First-principles data

PET-MAD (a learned potential) predicts that O/Pd(1 ML)/Ru(0001) (ε = +1%) has an adsorption energy of oxygen at a coverage of 1/4 ML of -1.81 eV, an O adsorption energy (θ = 1/4 → 1/2 ML) of -1.13 eV, an oxygen adsorption energy for the coverage step from 1/2 to 1 ML of 0.106 eV and a surface-normal vibrational wavenumber of O at 1/4 ML of 455 cm^-1.

HSE gives O hopping along Si¹⁺-CH2(for O)-Si³⁺ at a Si(001)/SiO2 interface, model B (across 31: Si-O-Si 167°) at +7.0% strain a ΔE of the hop of -0.381 eV and an energy barrier for the hop of 3.02 eV.

PET-MAD (a learned potential) gives a Σ7 (0001) twist boundary in ruthenium with an atom removed from each of its largest- and smallest-volume sites an E_seg per defect of -0.621 eV, a grain boundary energy per unit area of 2.27 J/m² and an excess volume per unit area of 0.513 Å.

r²SCAN (our DFT code) gives O/Zn(0001) (ε = +6%) (remark: may be unconverged) a Φ(1/4 ML) − Φ(clean) of 0.48 eV.

r²SCAN (VASP, on a learned potential's structure, coarse mesh) gives the (21-30) ruthenium grain boundary containing an interstitial carbon impurity in cavity 1 an E_seg per defect of -1.54 eV and a grain boundary energy per unit area of 1.07 J/m².

a tunnelling model on r²SCAN (VASP, relaxed, force limit: 0.01) gives B_Si in the film at the a-Ti0.50Si0.50/Si interface (sample 8, site 11, neighbors: 7 Ti, 2 Si) a log base 10 of the area-specific contact resistance in Ω cm² of -8.84.

LDA (CP2K, unrelaxed, basis: double-ζ polarised) gives a Σ7 (111) twist boundary in copper with an atom removed from each of its largest- and smallest-volume sites a specific resistance of 0.2988 fΩ m².

HSE06 + spin-orbit coupling gives Sn substituting for Si in plane 4 (site 1, 4 Si neighbors) at the a-Mo0.33Si0.67/Si interface, sample 3 an energy of segregation from the bulk of 0.324 eV and an electron Schottky barrier shift ΔφBn of -0.0622 eV.

PET-MAD (a learned potential) gives P hopping along Si³⁺-O-Si⁴⁺ at a Si(001)/SiO2 interface, model B (across 1: Si-O-Si 123°) at -1.2% strain a form. energy w.r.t. the atom in c-Si of 3.93 eV and a ΔE of the hop of 0.313 eV.

PET-MAD (a learned potential) predicts that Σ7(123) Mo GB (form 2) + C_i (site 3) has an E_seg per defect of -1.48 eV and an excess volume per unit area of 0.350 Å.

r²SCAN (VASP, relaxed) gives Se substituting for Si on the film side of the interface between Si and amorphous Ti0.50Si0.50 (sample 18, site 2, 4-fold coordinated by Si) an energy of segregation from the bulk of -1.03 eV, an electron Schottky barrier shift ΔφBn of -0.742 eV and an added volume ΔV from the dopant of 3.96 Å³.

r²SCAN (CP2K, on a learned potential's structure) gives the O–Si(IV)–O pathway for silicon migration at the interface between (110) silicon and SiO2 at a strain of +3.2% (model A, around site 8, 129° and 153° Si–O–Si angles) a form. energy w.r.t. the atom in c-Si of 3.37 eV and a ΔE of the hop of -0.458 eV.

CCSD(T) (Psi4, jul-cc-pV(D+d)Z) gives the reaction between HF, CH3OH and F3Si–OH a reaction barrier of -0.467 eV and an energy change of the reaction of -0.302 eV.

PET-MAD (a learned potential) gives hydrogen diffusion via O–Si⁴⁺–O around site 16 in SiO2/Si(110) interface model D (∠Si–O–Si = 129° and 152°) a ΔE of the hop of 0.758 eV and an energy barrier for the hop of 0.964 eV.

PET-MAD (a learned potential) gives oxygen on Be(0001) at +10% strain an adsorption energy of oxygen at a coverage of 1/4 ML of -5.61 eV, an O adsorption energy (θ = 1/4 → 1/2 ML) of -6.17 eV, an oxygen adsorption energy for the coverage step from 1/2 to 1 ML of -6.47 eV and a surface-normal vibrational wavenumber of O at 1/4 ML of 339 cm^-1.

PET-MAD (a learned potential) predicts that the Si(2+)-Si(3+)-O jump of Sb in Si(001)/SiO2 interface model B (entry 6, r(Si-Si) = 2.32 Å, θ(Si-O-Si) = 137°) has a ΔE of the hop of 0.950 eV and an energy barrier for the hop of 0.95 eV.